Computed values

Rb2NaMnF6 in I4/mmm by r2SCAN+U shifted to the HSE06 gap → refractive index perpendicular to the c axis at 589 nm 1.51, refractive index along the c axis at 589 nm 1.45
chloroaniline (C$_6$H$_6$ClN) in Pnma by r2SCAN+rVV10 shifted to the HSE06 gap → index of refraction along a at a wavelength of 589 nm 1.94, refractive index n$_b$ at 589 nm 1.92, refractive index along the c axis at 589 nm 1.84
BiFeO$_5$Zn in P2$_1$/c by r2SCAN+U shifted to the HSE06 gap → refractive index at 589 nm for light polarized almost perpendicular to the bc plane 2.30, n(589 nm) at 7° from c 2.40, refractive index n$_b$ at 589 nm 2.52
Ag$_2$Fr$_2$Te$_4$Zr in C222 by r2SCAN+rVV10 shifted to the HSE06 gap → index of refraction along a at a wavelength of 589 nm 2.84, refractive index n$_b$ at 589 nm 2.77, refractive index along the c axis at 589 nm 2.80